First-principles data

crystal	symmetry	system	functional	remark	surface formation energy [J/m^2]
PtAs	P63/mmc	(10-10) surface, 13.4 Å film	r2SCAN+D3(BJ)	doubtful: it includes the strain energy of another functional's geometry	0.95